First-principles data

Compound & Symmetry & System & Method & Remark & A$_{iso}$(¹⁷⁷Hf) [MHz] & ¹⁷⁷Hf dipolar HFC A$_{dip}$ (A∥ = A$_{iso}$ + 2A_dip) [MHz] \\
\hline
monoclinic HfO$_{2}$ & P2$_{1}$/c & tungsten-lutetium pair ($\mathrm{W_{Hf}}$–$\mathrm{Lu_{Hf}}$), charge -1, spin 1, about C1 symmetry, nucleus: Hf with 7 O at 2.05 to 2.25 Å, 3.41 Å from the atom with the most spin & DD-PBE0 on HSE06 geometries & hardly checked against measurements for such a metal; the isotropic part lacks core polarization & 8.01 & -0.24 \\